Crystal, Space group, Case, Theory, Remark, E_vac − EF [eV]
(11-20)-oriented CsSmS2 surface, R-3m, 4.2 Å thick, GGA-PBEsol, -, 4.11
(010)-oriented V3W3Mo2 surface, Immm, 6.5 Å thick, GGA-PBEsol, -, 4.87
VNiSi, Pnma, "(010) surface, 5.3 Å film", r²SCAN, doubtful, 4.58
(0001)-oriented Cu3In2 surface, P-3m1, 10.8 Å thick, LDA, -, 4.33
RhNiAl2, -, "(110)-oriented slab, ≈12-Å-thick layer", r²SCAN, -, 4.90
KZrTe2, -, "(11-20) film, about 8 Å thick (on the ordered crystal's own axes), with Cs for the outermost K", vdW-DF-C09, -, 2.77
(0001)-oriented PdAu8Zn6 surface, R-3, 10.6 Å thick, SOGGA, -, 4.87
(11-20)-oriented SrYAu2Zn2 surface, P-3m1, 4.5 Å thick, r²SCAN, -, 3.58
(110)-oriented Sc5Ru4Ga surface, P4/mmm, 9.1 Å thick, GGA-PBEsol, -, 4.06
(11-20)-oriented Ba2MgAu surface, R3m, 14.2 Å thick, r2SCAN+SOC, -, 2.68
MgHfAs2, R3m, "(11-20) surface, 9.5 Å film", GGA-PBEsol, -, 4.56
(100)-oriented HfTiNiSi2 surface, I-4m2, 3.8 Å thick, GAM, -, 3.29
(100)-oriented V4Al3 surface, I4/mmm, 7.8 Å thick, r2SCAN+rVV10, -, 3.65
WRu5Al4, P4/mmm, "(110) surface, 8.4 Å film", GGA-PBEsol, -, 4.86
Mo2VSe5Te, -, "Al atom occupying a Mo lattice site (next to 4 Se and 2 Te) in a sheet, site fraction 1/6", HSEsol, doubtful: this k-mesh is coarse for a metal, 5.47
(11-20)-oriented VMoN2 surface, P-6m2, 7.0 Å thick, r²SCAN, -, 4.43